First-principles data

Formula & System & Theory & Remark & Result \\
\hline
gas-phase RhCl(CO)2···BBr3 adduct formed prior to ligand exchange to RhBr(CO)2 and BBr2Cl & singlet state & PW6B95-D3(BJ)//ωB97X-D3(BJ) & not checked against measurements & enthalpy relative to the separated reactants at 298 K -71.2 kJ/mol \\
bare (110)-oriented Mo & band of the symmetric C-H stretch of CH3 bonded to C (one mode per cell) at the reacting site after the step Pt(MeCp)Me3 → Pt(MeCp)Me2* + Me*, simulation cell of 1.1 nm² & DFT (PBEsol) & not checked against measurements; other bonds also changed, which the equation doesn't show; the product may have lower forms & absolute IR intensity A per cell (E-field perpendicular to the surface) 18 km/mol \\
α-aluminium oxide & substitutional La on the Al site paired with an O vacancy, charge -1, spin 1/2, about C1 symmetry, nucleus: La with 9 O at 2.21 to 3.03 Å, part of the defect and with the most spin & DD-PBE0 on HSE06 geometries & - & spin density integrated over the atom's Voronoi cell 0.335 electrons \\
one extra Co atom in phosphosilicate glass whose P:Si atomic ratio is 1:8 & charge: +1, configurational average over supercells & DD-PBE0 on r2SCAN geometries & not checked against measurements; the glass is a bond-switching model & effective migration barrier over 10 Å, measured from the lowest site 1.13 eV \\
gaseous Co(EtCp)F & name: (ethylcyclopentadienyl)fluorocobalt & G0W0@ωB97X-D3(BJ)//ωB97X-D3(BJ) & not checked against measurements & E_B of occupied level 19 (numbered from the HOMO, degenerate levels grouped) 13.5 eV; E_B of occupied level 20 (numbered from the HOMO, degenerate levels grouped) 13.5 eV; E_B of occupied level 21 (numbered from the HOMO, degenerate levels grouped) 13.6 eV; E_B of occupied level 22 (numbered from the HOMO, degenerate levels grouped) 13.8 eV; E_B of occupied level 23 (numbered from the HOMO, degenerate levels grouped) 14.1 eV; E_B of occupied level 24 (numbered from the HOMO, degenerate levels grouped) 14.2 eV \\
extra scandium atom in porous organosilicate glass (SiCOH) with a 2:3 methyl-to-Si ratio & charge: +1, configurational average over supercells & DFT (r2SCAN) & not checked against measurements; the glass is a bond-switching model; a lower path may be missing; a saddle is unconfirmed & effective migration barrier over 10 Å, measured from the lowest site 3.07 eV \\
interstitial Ga near the interface of amorphous Al2O3 on amorphous InGa3Zn2O8 & 6.8 Å into the amorphous InGa3Zn2O8 from interface 1, bonded to 4 O at charge +3, bonded to 1 In + 3 O at charge +1 & hybrid DFT (HSE06) & one site in one model & net spin moment, q = +1 0.00 μ_B; minimum bond length at the Ga atom (Ga–O bond), charge state +1 1.867 Å; intrinsic atomic orbital (IAO) partial charge of Ga in charge state +1 0.67 e \\
amorphous SiO2 with one OH group to six Si (modelled as Si36O75H6) & reaction Si-OH + HBr → Si-Br + H2O of one molecule with one Si-OH bond, mean over 3 typical bonds & r2SCAN+rVV10 & barely checked against measurements; the glass is a bond-switching model; probably about 0.2 eV too low, to judge by coupled cluster on molecules; a higher saddle may lie on the way; at some sites it includes a lasting rearrangement of the glass; at some sites a higher saddle may lie on the way & transition state energy E_TS (referenced to the free gas and pristine glass) 0.97 eV \\
gas-phase ligand-exchange reaction InCl3 + SiF4 → InCl2F + SiClF3 & - & transition-state theory with Eckart tunneling on ωB97M-V//ωB97X-D3(BJ) & not checked against measurements; part of the path wasn't followed, so the barrier may be higher & log10 per-collision reaction probability (HPL, 100 °C) -13.9; log10 per-collision reaction probability (HPL, 200 °C) -11.2; log10 per-collision reaction probability (HPL, 300 °C) -10.0; log10 per-collision reaction probability (HPL, 400 °C) -9.2 \\
low-cristobalite SiO2(101) carrying 4.9 single (Q³) SiOH groups per 100 Å² & reaction OH* + NH3 → NH2* + H2O (surface group's replacement), simulation cell of area 1.63 nm² & RPBE//r2SCAN+rVV10 & not checked against measurements & initial-state adsorption energy ΔE_ads (negative if energetically favourable) -0.43 eV; energy of reaction ΔE_r (reactants and products both separated) 0.47 eV; E_rxn at the preferred site among those considered (non-interacting reactants to non-interacting products) 0.42 eV; energy change on going from infinitely separated reactants to surface-bound products, before any desorb 0.07 eV; E_des of the gas-phase product 0.40 eV \\
amorphous In-Ga-Zn oxide (In:Ga:Zn = 4:1:1) & In atom (bonded to 4 O at 2.03 to 2.13 Å), defect-free, quenched sample 7 & DFT (r2SCAN) & such values missed their lab check, which had only other elements; a learned potential made the glass & ¹¹⁵In quadrupolar coupling constant C_Q -242 MHz; quadrupole asymmetry parameter η 0.85 \\
Al(111) (clean surface) & ordered monolayer of the carboxylic acid C13H26O2 (R-COOH → RCOO* + ½ H2, R = dodecyl), molecular coverage 4.84 nm⁻², 1 per periodic cell & BEEF-vdW on rev-vdW-DF2 geometries & this kind of calculation missed its lab check; such changes were mostly too negative; a thicker slab binds a little more weakly & ΔΦ -1.67 eV \\
Rh(111) (clean surface) & ordered monolayer of the carboxylic acid C12H24O3 (R-COOH → RCOO* + ½ H2, R = 11-hydroxyundecyl), molecular coverage 4.02 nm⁻², 1 per periodic cell & BEEF-vdW on rev-vdW-DF2 geometries & this kind of calculation missed its lab check; such changes were mostly too negative & ΔΦ -1.72 eV \\
Ir in place of one Si atom 4.2 Å below the Si-terminated TaSi2(10-12) surface & - & rev-vdW-DF2 & this method missed its lab check on pure metals & Ir_Si defect formation energy with chemical potentials from solid Ir and solid Si 1.25 eV \\
clean GaAs(110) under +3.0% biaxial strain & reaction AsH3(g) → AsH2* + H* (dissociative adsorption; AsH2 goes to the Ga atom and H to the As atom) at two bonded surface atoms (bare Ga and bare As), surface supercell of 1.44 nm² & HSE06-D3(BJ)//r2SCAN+rVV10 & r2SCAN+rVV10 missed its lab check on barriers & E_a from the adsorbed state 1.16 eV; transition-state energy relative to the separated reactants 0.32 eV; backward reaction barrier 1.31 eV \\
bare TiN(100) & S atom (bonded to O) of intact adsorbed SOCl2, coverage 0.86 per nm² & PBEsol ΔSCF on r2SCAN+rVV10 geometries & its lab check passed, but had no case like this; partly dissociated, with a bond stretched by over 18%; at best metastable, as a reacted form is lower & binding energy of the S 2p3/2 photoemission line (zero at the Fermi level, calibrated using one measured line) 162.70 eV \\